1. h-BN (P63/mmc, no. 194), B-on-N antisite (B(N)), at the measured lattice, charge -2, atom: B with 4 B at 1.59 to 1.87 Å, part of the defect: r2SCAN QTAIM atomic charge of B in the ground state 0.78 e, Bader charge difference Δq of B (defective minus pristine crystal) -1.44 e